We ran PBE on AlAu$_{4}$ (P2$_{1}$3) and found that its magnetic moment is 0.00 μB per atom.
When RbV2O4 (I4/mmm) is calculated with r2SCAN, the magnetic moment is 0.00 μB per atom.
We ran r2SCAN on In$_{2}$PdLa (Cmcm) and found that its magnetic moment is 0.00 μB per atom.
When NiPrO$_{3}$ perovskite (Pnma) is calculated with PBE (remark: 4f moments left out), the magnetic moment is 0.14 μB per atom.
We ran r2SCAN on RhLaCsH$_{5}$ (P4/nmm) and found that its magnetic moment is 0.00 μB per atom.
We ran r²SCAN+U+rVV10 on NbFeCl$_{6}$ (P$\bar{1}$) (remark: the magnetic order is undecided) and found that its magnetic moment is 0.38 μB per atom.
We ran r2SCAN on BaTe2O6 (Cmcm) and found that its magnetic moment is 0.00 μB per atom.
When KPN2 (I-42d) is calculated with r2SCAN, the magnetic moment is 0.00 μB per atom.
When Er3Ag3Sb4 (I-43d) is calculated with r2SCAN (remark: 4f moments left out), the magnetic moment is 0.00 μB per atom.
When MgSO$_{3}$·5H$_{2}$O (Cm) is calculated with r²SCAN+rVV10, the magnetic moment is 0.00 μB per atom.
We ran r2SCAN on the rubidium sodium scandium fluoride RbNa2ScF6 (P21) and found that its magnetic moment is 0.00 μB per atom.
When PaRu2Al (Fm-3m) is calculated with r2SCAN, the magnetic moment is 0.00 μB per atom.
When Na$_{4}$SiS$_{4}$ (P$\bar{4}$2$_{1}$c) is calculated with PBE, the magnetic moment is 0.00 μB per atom.
We ran r²SCAN+rVV10 on CaO$_{4}$ (C2/m) (remark: the magnetic order is undecided) and found that its magnetic moment is 0.40 μB per atom.
When inverse spinel Fe$_{2}$CuO$_{4}$ (Imma) is calculated with r²SCAN+rVV10, the magnetic moment is 0.14 μB per atom. In experiments on Fe2CuO4 (spinel), the saturation moment per atom is 0.186 μB.
We ran PBE on Mg3B5C (P-62m) and found that its magnetic moment is 0.00 μB per atom.
When Fe$_{3}$Cl$_{8}$ (P2/m) is calculated with r²SCAN+rVV10, the magnetic moment is 0.00 μB per atom.
When ScKCl$_{3}$ (Pnma) is calculated with r2SCAN (remark: the magnetic order is undecided), the magnetic moment is 0.20 μB per atom.
We ran PBE on AuBa$_{2}$P$_{2}$ (C2/m) and found that its magnetic moment is 0.00 μB per atom.
When UIr3 (Pm-3m) is calculated with r2SCAN (remark: the magnetic order is undecided), the magnetic moment is 0.13 μB per atom.
When GaRbS$_{3}$ (P2$_{1}$/c) is calculated with r²SCAN+rVV10, the magnetic moment is 0.00 μB per atom.
We ran r2SCAN on Ta$_{2}$LiS$_{4}$ (P$\bar{6}$m2) and found that its magnetic moment is 0.05 μB per atom.
When PbFe2O4 (I-4) is calculated with r²SCAN+U, the magnetic moment is 0.00 μB per atom.
When ZnNiVTi (F$\bar{4}$3m) is calculated with r2SCAN, the magnetic moment is 0.75 μB per atom.
When AlLuO$_{3}$ perovskite is calculated with PBE, the magnetic moment is 0.00 μB per atom.
When Ge$_{2}$SiO$_{6}$ (P4$_{2}$/mnm) is calculated with r²SCAN+rVV10, the magnetic moment is 0.00 μB per atom.
When In$_{4}$PtLi (I422) is calculated with PBE, the magnetic moment is 0.00 μB per atom.
When ReBiO$_{4}$ (Cmcm) is calculated with PBE, the magnetic moment is 0.00 μB per atom.
We ran r²SCAN+rVV10 on BaCsBr$_{3}$ (Pnma) and found that its magnetic moment is 0.00 μB per atom.
When Ga$_{2}$NaH$_{7}$ (C2/c) is calculated with r2SCAN, the magnetic moment is 0.00 μB per atom.
When TiFeCoGa (F-43m) is calculated with PBE, the magnetic moment is 0.00 μB per atom.
When Fe$_{2}$KS$_{2}$ (I4/mmm) is calculated with r²SCAN+rVV10, the magnetic moment is 0.00 μB per atom.